Computed values

Task: estimate the PBE+D3(BJ) result for Cd2 O4 Sn1 Zn1 [Pm, #6] (+2.4% biaxial strain in the (001) plane).
Answer: elastic strain energy 5.564 meV per atom and average in-plane stress (tensile positive) 2.480 GPa

Task: estimate the MACE-MPA-0 (machine-learned potential) result for Fe2 Mn1 [C2/m, #12] (-0.75% uniaxial strain along [100]) (remark: doubtful).
Answer: elastic strain energy 0.378 meV per atom and uniaxial stress (+ tensile, − compressive) -1.544 GPa

Q: What does PBEsol give for beta-Ge3N4 [P63/m] (+2.25% uniaxial strain along [1-100], other dimensions held)?
A: The elastic strain energy is 5.605 meV per atom and the uniaxial stress (+ tensile, − compressive) is 6.555 GPa.

Task: estimate the PET-OMAD-S (machine-learned potential) result for O6 Pb1 Sr1 Ta2 [P4/mmm, #123] (+1.5% biaxial strain in the (110) plane, other dimensions held).
Answer: elastic strain energy 7.552 meV per atom and average in-plane stress (tensile positive) 5.939 GPa

Task: estimate the LDA result for monoclinic TiO (+2% biaxial strain in the (001) plane, other dimensions held).
Answer: elastic strain energy 13.81 meV per atom and average in-plane stress (tensile positive) 10.19 GPa

Q: What does MACE-MPA-0 (machine-learned potential) give for ordered Cd0.2Zn0.8Se [I-4m2, #119] (-1% uniaxial strain along [001])?
A: The elastic strain energy is 0.285 meV per atom and the uniaxial stress (+ tensile, − compressive) is -0.359 GPa.

Task: estimate the MACE-MPA-0 (machine-learned potential) result for Cd1 Cu2 Hf1 O4 [C2/m, #12] (+1% biaxial strain in the (001) plane).
Answer: elastic strain energy 1.924 meV per atom and average in-plane stress (tensile positive) 2.079 GPa

Q: What does PBE give for Ba2ScTaO6 [P4/mmm] (-3.6% biaxial strain in the (001) plane, other dimensions held)?
A: The elastic strain energy is 51.64 meV per atom and the average in-plane stress (tensile positive) is -17.31 GPa.

Q: What does PBEsol give for Nb1 P1 [I41md, #109] (-0.8% biaxial strain in the (001) plane)?
A: The elastic strain energy is 2.412 meV per atom and the average in-plane stress (tensile positive) is -3.005 GPa.

Task: estimate the PBE result for Cd2 Te3 Zn1 [P3m1, #156] (-3.6% biaxial strain in the (0001) plane).
Answer: elastic strain energy 21.05 meV per atom and average in-plane stress (tensile positive) -2.744 GPa

Q: What does PET-MAD-S 1.6 (machine-learned potential) give for a 2D form of As1 S1 Sb1 Te2 (+1.5% biaxial strain in its plane)?
A: The elastic strain energy is 3.169 meV per atom and the avg. in-plane σ2D (tension > 0) is 1.175 N/m.

Q: What does PET-OMAD-S (machine-learned potential) give for Cr2 Ta1 [P63/mmc, #194] (+2.4% biaxial strain in the (11-20) plane, other dimensions held)?
A: The elastic strain energy is 19.56 meV per atom and the average in-plane stress (tensile positive) is 9.474 GPa.

Q: What does r2SCAN+rVV10 give for GeSi3 [R3m] (-3% biaxial strain in the (0001) plane)?
A: The elastic strain energy is 27.67 meV per atom and the average in-plane stress (tensile positive) is -7.457 GPa.

Q: What does SevenNet-0+D3(BJ) (machine-learned potential) give for I2 S1 Sb2 Se1 [Pmn21, #31] (+3.6% shear strain between [100] and [001])?
A: The elastic strain energy is 1.430 meV per atom and the σ_shear is 0.422 GPa.

Q: What does r2SCAN+D3(BJ) give for Au1 Ga1 S1 Se1 [Cm, #8] (+1% biaxial strain in the (001) plane, other dimensions held)?
A: The elastic strain energy is 1.963 meV per atom and the average in-plane stress (tensile positive) is 1.528 GPa.

Q: What does PET-OMAD-S (machine-learned potential) give for Al2 In1 N4 Sc1 [P2/m, #10] (+2.4% shear strain between [001] and [010])?
A: The elastic strain energy is 2.898 meV per atom and the σ_shear is 3.848 GPa.

Task: estimate the PET-OMat-S (machine-learned potential) result for Ge1 Hf1 N1 Zr1 [R3m, #160] (+1.5% uniaxial strain along [0001]).
Answer: elastic strain energy 1.205 meV per atom and uniaxial stress (+ tensile, − compressive) 1.638 GPa

Q: What does PBE give for ordered Mg0.5Zn0.5O [R-3m, #166] (+2% uniaxial strain along [1-100])?
A: The elastic strain energy is 2.486 meV per atom and the uniaxial stress (+ tensile, − compressive) is 4.130 GPa.

Q: What does PBE+D3(BJ) give for Nb1 Se8 W3 [Pmm2, #25] (-3% biaxial strain in the (010) plane)?
A: The elastic strain energy is 27.37 meV per atom and the average in-plane stress (tensile positive) is -7.555 GPa.

Task: estimate the LDA result for a sheet of ZrSnS4 (+1% biaxial strain in its plane).
Answer: elastic strain energy 2.062 meV per atom and avg. in-plane σ2D (tension > 0) 0.853 N/m

Task: estimate the PET-OMat-S (machine-learned potential) result for Co1 Fe2 O4 [Fd-3m, #227] (-1% biaxial strain in the (001) plane).
Answer: elastic strain energy 1.308 meV per atom and average in-plane stress (tensile positive) -1.813 GPa

Task: estimate the LDA result for As2 Ba1 Zn2 [Pnma, #62] (+3% uniaxial strain along [100], other dimensions held) (remark: doubtful).
Answer: elastic strain energy 4.260 meV per atom

Task: estimate the PBE result for N5 Nb4 Ti1 [I4/mmm, #139] (-0.5% biaxial strain in the (100) plane).
Answer: elastic strain energy 0.716 meV per atom and average in-plane stress (tensile positive) -2.442 GPa

Q: What does Stillinger-Weber (force field) give for Cd7 S4 Te4 Zn1 [R3m, #160] (+3% uniaxial strain along [0001], other dimensions held)?
A: The elastic strain energy is 7.481 meV per atom and the uniaxial stress (+ tensile, − compressive) is 2.759 GPa.